Computed values

MgCo2 in P63/mmc, #194 by DFT-PBEsol → density of states within about 0.4 eV of the Fermi energy 1.124 states/eV per atom, spin polarisation in the vicinity of the Fermi level -49.42 %, highest spin magnetic moment among all atomic sites 1.352 Bohr magnetons
HfWO4 in Pc, #7 by revTPSS (remark: doubtful: it includes the strain energy of another functional's geometry) → ΔHf -2.48 eV/atom
PbSi9 (11-20) in R3m, #160, film thickness 4.0 Å by DFT (LDA) → E_vac − EF 4.44 eV
Hf3Zn2CoGa3 in P-6 by PET-OMat-S (machine-learned potential) → ΔHf -0.36 eV/atom
Mg4Zn2S3Te3 in Cm, #8 by DFT-PBEsol → longitudinal wave velocity of the polycrystalline aggregate 4.338 km s⁻¹, aggregate shear-wave velocity VS 2.121 km s⁻¹, Debye temperature derived from elastic moduli 239.1 K
AuIn2, (110) film, about 9 Å thick, with Cd for the outermost Au by WC → density of states within about 0.2 eV of the Fermi energy 0.444 states/eV per atom
Ta2Si in I4/mcm, (101) surface, 9.7 Å film by DFT-PBE → E_vac − EF 3.98 eV
ordered RhGe0.5Si0.5 (100) in Pmn21, #31, film thickness 8.0 Å by PET-OMat-S (machine-learned potential) → specific surface energy 1.47 J m-2